DFT results

- Fe2CoCu in P4/mmm, (110) surface: r²SCAN surface energy 2.13 J/m²
- La3MnFe2C6 in Amm2: r²SCAN formation energy per atom -0.22 eV atom⁻¹
- La2TiO5 in Cmc2_1, (311) face: r²SCAN surface energy 0.85 J/m²
- Ti7Mn8Sn5 in P4/m: r²SCAN largest local moment 3.71 μ_B, saturation magnetic polarisation Js 0.66 T, modulus of the electron spin polarization P(EF) 43 %